With DD-RSH-CAM with spin-orbit coupling, we obtain for corundum-type rhodium(III) oxide a theoretical minimum direct energy gap less the fundamental gap with the dielectric-dependent range-separated hybrid DD-RSH-CAM of 0.18 eV.
Calculations on Ba3SnO4 [Pmn21] with DD-RSH-CAM with spin-orbit coupling yield a theoretical minimum direct energy gap less the fundamental gap with the dielectric-dependent range-separated hybrid DD-RSH-CAM of 0.64 eV.
With DD-RSH-CAM with spin-orbit coupling, we obtain for Bi3TaO7 [C2221] a theoretical minimum direct energy gap less the fundamental gap with the dielectric-dependent range-separated hybrid DD-RSH-CAM of 0.11 eV.
With DD-RSH-CAM with spin-orbit coupling, we obtain for wurtz-stannite Ag2CdSiS4 a theoretical minimum direct energy gap less the fundamental gap with the dielectric-dependent range-separated hybrid DD-RSH-CAM of 0.00 eV.
Calculations on Be2GeSiP4 [I-4] with DD-RSH-CAM with spin-orbit coupling yield a theoretical minimum direct energy gap less the fundamental gap with the dielectric-dependent range-separated hybrid DD-RSH-CAM of 0.29 eV.
With DD-RSH-CAM, we obtain for trigonal kalsilite (KAlSiO4) a theoretical minimum direct energy gap less the fundamental gap with the dielectric-dependent range-separated hybrid DD-RSH-CAM of 0.00 eV.
Calculations on Ag2SiS3 [P21/c] with DD-RSH-CAM with spin-orbit coupling yield a theoretical minimum direct energy gap less the fundamental gap with the dielectric-dependent range-separated hybrid DD-RSH-CAM of 0.18 eV.
Calculations on ZnSbO3 [R3] with DD-RSH-CAM with spin-orbit coupling yield a theoretical minimum direct energy gap less the fundamental gap with the dielectric-dependent range-separated hybrid DD-RSH-CAM of 0.60 eV.